| Formula | Space group | Method | Remark | Average Fermi velocity [10⁵ m/s] |
|---|---|---|---|---|
| intermetallic BaCaPdGa | R3m | WC | doubtful | 3.019 |